Formula  Symmetry  System  Theory  Remark  Result
cubic Al3InAs4  P-43m  point defect Pb_In, an ordered alloy, with the pure elements as reservoirs  DFT-HSE06  not checked against measurements  defect formation energy E^f for a mid-gap Fermi level 1.38 eV; preferred defect charge q with the electron chemical potential at mid-gap 1 e; defect formation energy at the valence band maximum (q = +1) 0.31 eV; defect formation energy at the valence band maximum (q = 0) 1.83 eV; defect formation energy at the valence band maximum (q = -1) 3.71 eV
clausthalite (lead selenide)  -  point defect As_Se, with the pure elements as reservoirs  r2SCAN+rVV10 with HSE06 band edges  not checked against measurements  defect formation energy E^f for a mid-gap Fermi level 1.33 eV; preferred defect charge q with the electron chemical potential at mid-gap -1 e
rhombohedral perovskite lanthanum aluminate  -  point defect Rh_La, with the pure elements as reservoirs  rev-vdW-DF2 with HSE06 band edges  not checked against measurements  defect formation energy E^f for a mid-gap Fermi level 9.87 eV; preferred defect charge q with the electron chemical potential at mid-gap -1 e
ferroelectric LiNbO3  R3c  Cd on Nb's site, with the pure elements as reservoirs  DFT-HSE06  a hybrid suits this metal reservoir poorly; not checked against measurements  defect formation energy E^f for a mid-gap Fermi level 8.74 eV; preferred defect charge q with the electron chemical potential at mid-gap -3 e; defect formation energy at the valence band maximum (q = +3) 7.40 eV; defect formation energy at the valence band maximum (q = +2) 8.44 eV; defect formation energy at the valence band maximum (q = +1) 9.65 eV; defect formation energy at the valence band maximum (q = -3) 16.44 eV
normal spinel magnesium aluminate  -  vanadium incorporated on the Mg sublattice, with the pure elements as reservoirs  rev-vdW-DF2 with HSE06 band edges  not checked against measurements  defect formation energy E^f for a mid-gap Fermi level 2.16 eV; preferred defect charge q with the electron chemical potential at mid-gap 1 e
rutile magnesium fluoride  P42/mnm  point defect Ni_i, with the pure elements as reservoirs  r2SCAN with HSE06 band edges  a lower state may be missing; an unsure finite-size correction; not checked against measurements  defect formation energy E^f for a mid-gap Fermi level 3.08 eV; preferred defect charge q with the electron chemical potential at mid-gap 2 e
BiSbTe3  P2/m  interstitial Ti, an ordered alloy, with the pure elements as reservoirs  r2SCAN+rVV10 with HSE06 band edges  an unsure finite-size correction; a lower state may be missing; not checked against measurements  defect formation energy E^f for a mid-gap Fermi level -0.31 eV; preferred defect charge q with the electron chemical potential at mid-gap 2 e
rhombohedral BaTiO3  R3m  Zn on Ba's site, with the pure elements as reservoirs  rev-vdW-DF2 with HSE06 band edges  not checked against measurements  defect formation energy E^f for a mid-gap Fermi level 5.59 eV; preferred defect charge q with the electron chemical potential at mid-gap 0.00 e